- Au₂SnTe₃ (Cmc2₁, #36): r2SCAN+D3(BJ) electronic DOS in a window of about ±0.4 eV centered on the Fermi energy 0.259 states/eV per atom
- Ru₂Pt (P-62m, #189): r2SCAN meta-GGA volume 14.1 Å^3/atom